| formula | symmetry | functional | G [GPa] | Young modulus [GPa] |
|---|---|---|---|---|
| RuZnO4 | I-4, No. 82 | DFT (r2SCAN) | 4 | 11 |
| Mo2Te3Se | P21/m, No. 11 | r²SCAN+rVV10 | 30 | 72 |
| Sc4Sn3 | I-43d | r²SCAN+rVV10 | 44 | 111 |
| La4CaN4 | I4/m, No. 87 | r²SCAN+rVV10 | 51 | 128 |
| monoclinic zirconium molybdate | C2/c, No. 15 | r²SCAN+rVV10 | 48 | 125 |
| CS14 | R-3m, No. 166 | r²SCAN+rVV10 | 5 | 14 |
| Co17FeNd2Si8 | Fmmm, No. 69 | DFT (r2SCAN) | 77 | 204 |
| SnNa3F7 | Cm, No. 8 | r²SCAN+rVV10 | 15 | 40 |
| CuRbTe2 | P21/c, No. 14 | r²SCAN+rVV10 | 11 | 29 |
| potassium trimolybdate (K2Mo3O10) | C2/c, No. 15 | DFT (r2SCAN) | 10 | 27 |
| SnPdSe2 | C2/m, No. 12 | r²SCAN+rVV10 | 17 | 45 |
| Sc3CO2 | Immm, No. 71 | DFT (r2SCAN) | 137 | 329 |